Computed values

* rhombohedral CoNi$_4$Pd$_2$ (R3m, no. 160): optPBE-vdW net magnetic moment μ 0.7 Bohr magnetons per atom
* Ca3FeN3 (Cmcm), (001) surface, 12.4 Å film: vdW-DF-cx net magnetic moment μ 0.4 Bohr magnetons per atom
* cubic FeMnPtTi(110) surface (F$\bar{4}$3m, no. 216), 8.5 Å thick: AM05 (remark: doubtful) net magnetic moment μ 1.1 Bohr magnetons per atom
* monoclinic CoLa$_2$Pt$_6$Rh$_3$ (C2/m, no. 12): PBEsol (remark: not the ground state) net magnetic moment μ 0.1 Bohr magnetons per atom
* RbGeVCl6 (P312), (11-20) surface, 6.5 Å film: LDA net magnetic moment μ 0.2 Bohr magnetons per atom
* L12 Pt$_3$V: HSE06 net magnetic moment μ 0.4 Bohr magnetons per atom [observed: saturation moment per atom = 0.0253 μB (Cu3Au type, atomically ordered)]
* LaCoNiP2 (I-4m2), (100) surface, 3.8 Å film: BEEF-vdW net magnetic moment μ 0.0 Bohr magnetons per atom
* monoclinic NiC$_4$N$_2$H$_8$O$_4$ (C2/m, no. 12): optPBE-vdW net magnetic moment μ 0.1 Bohr magnetons per atom
* cubic HHoO(110) surface (F$\bar{4}$3m, no. 216), 3.7 Å thick: PBEsol+SOC net magnetic moment μ 1.3 Bohr magnetons per atom
* monoclinic iron chromium sulfide(001) surface (C2/m, no. 12), 15.3 Å thick: HSEsol net magnetic moment μ 1.1 Bohr magnetons per atom
* Rh8Co (I4/mmm), (001) surface, 3.7 Å film: HISS (remark: not the ground state) net magnetic moment μ 1.6 Bohr magnetons per atom
* NiRhF6 (R-3): HSE12s net magnetic moment μ 0.4 Bohr magnetons per atom